[LAK ΔSCF on r2SCAN geometries] amorphous Ga-Zn-O with Ga:Zn = 2:1, defect-free (remark: such values missed their lab check; a learned potential made the glass): shift of the mean binding-energy separation EB(O 1s) − EB(Ga 2p) from its crystalline β-Ga₂O₃ value, mean of 8 quenched samples = -0.06 eV, change in the average O 1s minus Ga 2p core-level binding-energy separation with respect to crystalline β-Ga₂O₃, lowest value among 8 quenched samples = -0.14 eV, change in mean BE difference (O 1s minus Ga 2p) relative to crystalline β-Ga₂O₃, upper extreme of 8 quenched samples = -0.01 eV, 1σ scatter of the shift in mean BE(O 1s) − mean BE(Ga 2p) over 8 quenched structures = 0.04 eV, shift in mean EB(O 1s) − EB(Zn 2p) with respect to crystalline ZnO, mean over 8 quenched samples = -0.02 eV, shift in mean EB(O 1s) − EB(Zn 2p) with respect to crystalline ZnO, lowest of 8 quenched samples = -0.12 eV
[HSE06 ΔSCF on r2SCAN geometries] a-In–Ga–Zn–O with cation ratio In:Ga:Zn = 2:3:1, defect-free (remark: such values missed their lab check; a learned potential made the glass): shift of the mean binding-energy separation EB(O 1s) − EB(Ga 2p) from its crystalline β-Ga₂O₃ value, mean of 8 quenched samples = -0.24 eV, change in the average O 1s minus Ga 2p core-level binding-energy separation with respect to crystalline β-Ga₂O₃, lowest value among 8 quenched samples = -0.36 eV, change in mean BE difference (O 1s minus Ga 2p) relative to crystalline β-Ga₂O₃, upper extreme of 8 quenched samples = -0.14 eV, 1σ scatter of the shift in mean BE(O 1s) − mean BE(Ga 2p) over 8 quenched structures = 0.07 eV, shift in mean EB(O 1s) − EB(In 3d) with respect to crystalline In₂O₃, mean over 8 quenched samples = 0.17 eV, shift in mean EB(O 1s) − EB(In 3d) with respect to crystalline In₂O₃, lowest of 8 quenched samples = 0.04 eV
[HSE06 ΔSCF on r2SCAN geometries] amorphous Ga-Zn-O with Ga:Zn = 1:2, pristine, quenched model 3 (remark: such values missed their lab check; a learned potential made the glass): shift in mean XPS binding energy difference (O 1s − Ga 2p), referenced to crystalline β-phase Ga₂O₃ = -0.12 eV, shift in the average binding-energy separation (O 1s minus Zn 2p) with respect to crystalline ZnO = -0.07 eV